Computed values

Compound & Functional & Remark & Highest optical phonon frequency at Γ [1/cm] \\
\hline
Zn$_2$SiO$_4$ phase III & HSE06 & without LO-TO splitting & 1036 \\